Task: estimate the r2SCAN result for Gd1 H4 Zr1 (P4/mmm).
Answer: modulus of rigidity (G) 55 GPa and modulus of elasticity in tension 140 GPa